Calculated properties

According to r2SCAN, hexagonal PdAg2Bi3 [No. 193] has a shear modulus of 12 GPa and a Young's modulus of 34 GPa. At the r2SCAN level, tetragonal W3CrSi8 [No. 123] shows a shear modulus of 199.9 GPa and a Young's modulus of 464 GPa. At the r2SCAN+rVV10 level, rhombohedral Zn(ClO4)2 [No. 148] shows a shear modulus of 21 GPa and a Young's modulus of 48 GPa. At the r2SCAN+U level, triclinic NiAl3O6 [No. 1] shows a shear modulus of 131 GPa and a Young's modulus of 333 GPa. According to r2SCAN+rVV10, orthorhombic BaGdAuSe3 [No. 63] has a shear modulus of 26 GPa and a Young's modulus of 67 GPa. At the r2SCAN level, CrNbN [P4/nmm] shows a shear modulus of 163 GPa and a Young's modulus of 395 GPa. At the PBE level, tetragonal CePd4In3 [No. 123] shows a shear modulus of 16.8 GPa and a Young's modulus of 48 GPa. According to PBE, orthorhombic ScNiGa [No. 44] (NSP calculation) has a shear modulus of 32 GPa and a Young's modulus of 87 GPa. According to r2SCAN, rhombohedral Pa8Ni6In [No. 148] has a shear modulus of 32 GPa and a Young's modulus of 87.7 GPa. According to r2SCAN, hexagonal IrPb [No. 194] has a shear modulus of 52 GPa and a Young's modulus of 139 GPa. According to r2SCAN+rVV10, monoclinic titanium(IV) fluoride [No. 11] (NSP calculation) has a shear modulus of 16.6 GPa and a Young's modulus of 41.9 GPa. According to r2SCAN, ilmenite-type magnesium titanium trioxide has a shear modulus of 95 GPa and a Young's modulus of 242 GPa.